Q: What does SevenNet-0 (machine-learned potential) give for tetragonal lead lanthanum scandium oxide (PbLaScO4) (I4mm) (+3% [001] uniaxial strain)?
A: The average volume per atom is 15.3 Å^3/atom.

Q: What does GFN1-xTB (tight binding) give for RuNi3Si4 (Pm) (+1% biaxial strain in the (001) plane)?
A: The elastic strain energy is 1.520 meV per atom and the average in-plane stress (tensile positive) is 1.474 GPa.

Q: What does r2SCAN meta-GGA give for tetragonal PbSnO2S (I4mm)?
A: The electronic density of states near the Fermi level (within about 0.2 eV) is 0.312 states/eV per atom.

Task: estimate the DFT-LDA result for a sheet of SnSe.
Answer: theoretical minimum vertical band gap 0.875 eV

Q: What does DFT (PBEsol) give for Pd5CoSi2Ge (Amm2) (-3% uniaxial strain along [100])?
A: The a is 3.473 Å, the unit-cell parameter b is 11.23 Å, the length of lattice vector c is 6.297 Å, the calculated density is 9.730 g cm⁻³, the mean nearest-neighbour distance is 2.387 Å and the smallest first-neighbour distance of germanium is 2.340 Å.

Q: What does DFT (PBE) give for ScCu3In2O6 (C2/m) (-0.75% uniaxial strain along [100])?
A: The conduction-band effective mass is 0.53 m₀.

Task: estimate the DFT-LDA result for alpha-tin monoxide (P4/nmm).
Answer: frequency of the lowest Γ-point optical mode (negative values denote imaginary frequencies) 119.4 cm-1

Q: What does DFT-LDA give for cubic niobium antimonide (Nb3Sb) (Pm-3n) ((001) biaxial strain, ε = -3.6%)?
A: The frequency of the lowest Γ-point optical mode (negative values denote imaginary frequencies) is 113.8 cm-1.

Task: estimate the MACE-MPA-0 (machine-learned potential) result for hexagonal Sn3Hf3P5N3 (P-6).
Answer: elastic constant C44 18.25 GPa

Q: What does r2SCAN meta-GGA give for monoclinic platinum palladium nickel silicide (Pt3Pd2Ni3Si4) (Pm) (+1% [001] uniaxial strain)?
A: The electronic density of states near the Fermi level (within about 0.4 eV) is 0.196 states/eV per atom.

Task: estimate the DFT (PBEsol) result for Cu3Se2Te (P3m1) (+2% biaxial strain in the (0001) plane).
Answer: electronic density of states near the Fermi level (within about 0.4 eV) 0.351 states/eV per atom, elastic strain energy 6.384 meV per atom and average in-plane stress (tensile positive) 2.560 GPa

Q: What does PET-OMat-S (machine-learned potential) give for cubic Y-Sn compound YSn3 (Fm-3m) (at a pressure of 1 GPa)?
A: The average volume per atom is 27.5 Å^3/atom.